Calculated properties

compound; system; theory; remark; energy to release H to an interstitial site 4.9 Å into amorphous InGa3Zn2O8, Fermi level at the VBM of amorphous InGa3Zn2O8 [eV]; E_B, positive when bound, relative to interstitial H 4.9 Å deep in amorphous InGa3Zn2O8, E_F at the centre of the amorphous InGa3Zn2O8 gap [eV]; energy to release H to an interstitial site 4.9 Å into amorphous InGa3Zn2O8, Fermi level at the CBM of amorphous InGa3Zn2O8 [eV]
Si on Ga's site with added H near the interface of amorphous HfO2 on amorphous InGa3Zn2O8; 3.0 Å into the amorphous InGa3Zn2O8 from interface 1; DFT-r2SCAN; "one site in one model; not checked against measurements"; 0.04; 0.04; 0.04